Computed values

Calculations on AlFe$_3$ [Immm, No. 71] with r2SCAN (remark: doubtful: it relaxed to a cell whose proportions differ from the given one's by over 8%) yield a longitudinal acoustic velocity (polycrystalline average) of 5.770 km s⁻¹, a transverse wave speed c$_T$ in a polycrystalline solid of 2.623 km s⁻¹ and an elastic Debye temperature θ$_D$ of 383.2 K. Calculations on Pb2CN2BrCl [Cm] with PBEsol yield a longitudinal acoustic velocity (polycrystalline average) of 2.963 km s⁻¹, a transverse wave speed c$_T$ in a polycrystalline solid of 1.474 km s⁻¹ and an elastic Debye temperature θ$_D$ of 176.2 K. Calculations on S$_3$Sr$_4$Te [Pm$\bar{3}$m, No. 221] with PBEsol+D3(BJ) yield a longitudinal acoustic velocity (polycrystalline average) of 4.719 km s⁻¹, a transverse wave speed c$_T$ in a polycrystalline solid of 2.759 km s⁻¹ and an elastic Debye temperature θ$_D$ of 299.5 K. With PET-OMAD-S (machine-learned potential), we obtain for InAlGaP2As [C2] a longitudinal acoustic velocity (polycrystalline average) of 5.229 km s⁻¹, a transverse wave speed c$_T$ in a polycrystalline solid of 2.841 km s⁻¹ and an elastic Debye temperature θ$_D$ of 333.2 K. With PBEsol, we obtain for BeGe$_2$MgP$_3$Sb [P1, No. 1] a longitudinal acoustic velocity (polycrystalline average) of 5.530 km s⁻¹, a transverse wave speed c$_T$ in a polycrystalline solid of 3.091 km s⁻¹ and an elastic Debye temperature θ$_D$ of 369.5 K. With PBEsol, we obtain for BaSn2Ge [I-42m] a longitudinal acoustic velocity (polycrystalline average) of 3.357 km s⁻¹, a transverse wave speed c$_T$ in a polycrystalline solid of 1.904 km s⁻¹ and an elastic Debye temperature θ$_D$ of 207.3 K. With PBEsol, we obtain for MgSeSiTe$_3$Tl$_2$ [Cm, No. 8] a longitudinal acoustic velocity (polycrystalline average) of 2.582 km s⁻¹, a transverse wave speed c$_T$ in a polycrystalline solid of 1.422 km s⁻¹ and an elastic Debye temperature θ$_D$ of 153.2 K. Calculations on Ge$_2$Ir$_3$Mn$_3$SiZr$_3$ [Imm2, No. 44] with PBEsol yield a longitudinal acoustic velocity (polycrystalline average) of 5.366 km s⁻¹, a transverse wave speed c$_T$ in a polycrystalline solid of 2.649 km s⁻¹ and an elastic Debye temperature θ$_D$ of 363.9 K.